Computed values

Formula; Space group; Method; Result
V3MnFe; C2/m; r²SCAN; "mean Bader charge (V) 0.56 e; mean Bader charge (Mn) -0.81 e; mean Bader charge (Fe) -0.86 e"
Mg8Ga3; P-1; r²SCAN; "mean Bader charge (Mg) 1.38 e; mean Bader charge (Ga) -3.69 e"
YMnW2O8; P-1; r2SCAN+U; "mean Bader charge (Y) 2.30 e; mean Bader charge (Mn) 1.60 e; mean Bader charge (W) 3.00 e; mean Bader charge (O) -1.24 e"
Na2TlInI6; R3; r2SCAN+rVV10; "mean Bader charge (Na) 0.87 e; mean Bader charge (Tl) 0.59 e; mean Bader charge (In) 1.25 e; mean Bader charge (I) -0.59 e"
Ba2BiIr3O12; C2/m; r²SCAN; "mean Bader charge (Ba) 1.68 e; mean Bader charge (Bi) 2.17 e; mean Bader charge (Ir) 2.17 e; mean Bader charge (O) -1.00 e"
ordered BaIn0.5Ga0.5; Amm2; r²SCAN; "mean Bader charge (Ba) 1.09 e; mean Bader charge (In) -1.10 e; mean Bader charge (Ga) -1.08 e"
BiMgTiO5; P21/c; r²SCAN; "mean Bader charge (Bi) 2.21 e; mean Bader charge (Mg) 1.77 e; mean Bader charge (Ti) 2.25 e; mean Bader charge (O) -1.25 e"
ScFe6In6; Immm; r²SCAN; "mean Bader charge (Sc) 1.47 e; mean Bader charge (Fe) -0.07 e; mean Bader charge (In) -0.17 e"
V4W4Cr; I4/mmm; r²SCAN; "mean Bader charge (V) 0.49 e; mean Bader charge (W) -0.54 e; mean Bader charge (Cr) 0.19 e"
PdAuO2; C2/m; r²SCAN; "mean Bader charge (Pd) 1.22 e; mean Bader charge (Au) 0.50 e; mean Bader charge (O) -0.86 e"
Sc4CoGe8; Pmm2; r²SCAN; "mean Bader charge (Sc) 1.53 e; mean Bader charge (Co) -0.63 e; mean Bader charge (Ge) -0.69 e"
Ni2GeO4; Fd-3m; r2SCAN+U; "mean Bader charge (Ni) 1.35 e; mean Bader charge (Ge) 2.43 e; mean Bader charge (O) -1.29 e"